{"formula": "HgBa2Ca2Cu3O8", "sg": "P4/mmm", "case": "+0.5% biaxial strain in the (001) plane", "xc": "PET-OMAD-S (machine-learned potential)", "average volume per atom [Å³/atom]": 15}
{"formula": "ordered Rb0.5Na0.5HO", "sg": "#6", "case": "biaxial ε_∥ = +2%, (001) plane", "xc": "GW (G₀W₀@PBE)", "calculated band gap [eV]": 5.2}